Task: estimate the PBEsol on HSE06 geometries result for the Al_Hf-W_Hf associate in ordered Hf0.5Zr0.5O2 (Pc) (polar orthorhombic phase, Hf and Zr in alternate (001) planes, charge -1, spin 1, about C1 symmetry, nucleus: W with 7 O at 1.98 to 2.31 Å, part of the defect and with the most spin) (remark: transition-metal guests' couplings missed their lab check; the orbital term is left out, and may be large; the isotropic part lacks core polarization).
Answer: dipolar hyperfine constant T(¹⁸³W) (A∥ = A_iso + 2T) 9.58 MHz